First-principles data

W₂Mo₁₃ [P1̄, #2], (1 0 0) facet, 10.2 Å film by EAM (force field) -> specific surface energy 2.5 J/m^2
Y3C2 [P-3m1], (11-20) surface, 7.2 Å film by r2SCAN -> ionization energy 2.4 eV
PtAg₅ [P6̄2m, #189] by LDA -> theoretical energy band gap 0.0 eV
K₂PtH₄ [P4₂/mnm, #136] by r2SCAN -> volume 18 A^3/atom
BaZn₂Sb₂ [Pnma, #62], (0 1 0) facet, 4.5 Å film by r2SCAN -> conduction band minimum below the vacuum level 3.0 eV
AgPt₃Au₄Al₈ [P1, #1] by r2SCAN -> Pt–neighbour distance averaged over the 11 closest atoms 2.802 Å
2H-carborundum, Au at the Si position, 6.25% Au by LDA (remark: doubtful: the moment doesn't fit the electron count, so bands are partly filled on this k-mesh) -> theoretical largest Eg near the Fermi energy 1.681 eV, theoretical electronic gap between occupied and empty levels 0.000 eV [expt.: undoped SiC (2H, P63mc): band gap 3.2 eV]
Ga4BP4Sb, (11-20) film, about 8 Å thick (on the ordered crystal's own axes), with As for the outermost P by HSE06 -> ionization energy 5.0 eV
Ba₈AuN₂ [C2/m, #12] by HSE06 -> ΔEf -0.4 eV/atom
Mo₇RuN₈ [P3m1, #156], C at the N position (site 4 of 4), 1 in 16 by r2SCAN+D3(BJ)-ATM -> density of states within about 0.4 eV of the Fermi energy 0.377 states/eV per atom
Be₃HgMgZnTe₆ [Cm, #8] by r2SCAN -> volume 27 A^3/atom
calcium metaniobate [C2/m, #12], neutral missing Ca atom, 36-atom cell, from the pure elements by r2SCAN -> formation energy 11.8 eV
Pd₈Ga₂Ge [Immm, #71], neutral Ga-on-Pd antisite (next to 2 Ga, 2 Ge and 8 Pd), 33-atom cell by r2SCAN -> mean outward NN displacement Δr around the defect -0.001 Å, displacement d_max of the most displaced host atom 0.446 Å
triiron silicide [Fm3̄m, #225] by HSE06 -> density of states within about 0.4 eV of the Fermi energy 0.583 states/eV per atom, spin polarization around the Fermi energy -61.42 %, largest local magnetic moment (spin contribution) 2.936 μB [expt.: ordered moment 2.23 μB (DO3, for Fe, D site, 8 nearest Fe neighbours, neutron diffraction)]
PbMn2Br6 [C2/m], sheet, 2 layers by rVV10 -> conduction band minimum below the vacuum level 4.5 eV
AuAsTe [P21/c] by HSE06 -> theoretical energy band gap 0.0 eV
GaAl₄N₂As₃ [R3m, #160] by PET-OMAD-S (machine-learned potential) -> ΔEf -0.4 eV/atom
NaLiPbGeCl₆ [R3, #146] by vdW-DF3-opt2 -> mh* (harmonic average over directions) 1.240 m_e, energy of mixing ΔE_mix (reference states: Li₂PbGeCl₆ and Na₂PbGeCl₆, both in space group R3) 5.861 meV per atom
InGa₅Te₃Se₃, neutral Te-on-Ga antisite (site 5 of 5) in a sheet, 36-atom cell, from the pure elements by r2SCAN (remark: doubtful) -> formation energy 2.5 eV
Ga [Cmcm], (010) surface, 4.0 Å film by PBEsol (remark: doubtful) -> density of states within about 0.2 eV of the Fermi energy 0.653 states/eV per atom
ScHfRhCo [F4̄3m, #216], Ir at the Rh position, 1 in 8 by PBEsol+DMFT -> largest local d moment surviving at long times in the paramagnet 0.515 μB, instantaneous d-shell moment (maximum over sites) 1.494 μB
Ru₃CuAl₄ [P4/mmm, #123], Zn at the Al position, 25% Zn by PBEsol -> density of states within about 0.4 eV of the Fermi energy 0.591 states/eV per atom
Cs3AuO [P63/mmc], (10-10) surface, 13.4 Å film by vdW-DF3-opt1 -> ionization energy 3.2 eV
Sc₃ZnAl₃Ge₂ [P31m, #157] by r2SCAN -> density of states within about 0.4 eV of the Fermi energy 0.428 states/eV per atom
Sc3In2GaN6 [Amm2], neutral Sc vacancy (site 3 of 3), 24-atom cell, from the pure elements by WC (remark: doubtful: it includes the strain energy of another functional's geometry) -> formation energy 9.5 eV
Mg2PtSn [P63/mmc], (11-20) surface, 11.5 Å film by LDA (remark: doubtful) -> density of states within about 0.2 eV of the Fermi energy 0.263 states/eV per atom
Mg2Al2Se5 [P-3m1], Sn substituting for Al, 1 in 8 by LDA (remark: doubtful) -> total magnetization of the cell 0.500 μB, largest local magnetic moment (spin contribution) 0.083 μB
HfTiNbSi₆ [Cm, #8], neutral missing Si atom (next to 1 Nb, 5 Si and 4 Ti), 36-atom cell, from the pure elements by HSE06 (remark: doubtful: it includes the strain energy of another functional's geometry) -> formation energy 2.2 eV
gamma-GaSe [R3m], In substituting for Ga (site 2 of 2), 1 in 14 by r2SCAN+rVV10+SOC (remark: doubtful: it includes the strain energy of another functional's geometry) -> substitution energy 0.2 eV
Rh3Cu4 [I4/mmm], Ag substituting for Rh (next to 8 Cu and 4 Rh), 16.7% Ag by HSE06 -> density of states within about 0.4 eV of the Fermi energy 0.440 states/eV per atom
MgCd₇Te₈ [Fmm2, #42], neutral missing Te atom (site 3 of 4), 32-atom cell by RS-DDH -> theoretical largest Eg near the Fermi energy 1.866 eV, theoretical electronic gap between occupied and empty levels 1.866 eV
Zr₃MoC₂N₂ [P1, #1], neutral missing N atom (next to 2 Mo and 4 Zr), 32-atom cell, from the pure elements by PET-MAD-S 1.6 (machine-learned potential) -> formation energy 2.3 eV